Simulation summary

At the PBE+D3(BJ) level, Hf2Zr2SnS10 (space group P-3m1) (+1.5% biaxial strain in the (0001) plane) shows a relative change in the (0001) interplanar spacing of -0.725 %.
At the PBEsol level, NaZn$_2$Ge$_2$ (space group I4/mmm) (uniaxial strain ∥ [001]: +2%) shows a density of states N(E) averaged over approximately E$_F$ ± 0.2 eV of 0.190 states/eV per atom, an energy relative to the unstrained structure of 2.609 meV per atom and a uniaxial stress (tension positive) of 2.231 GPa.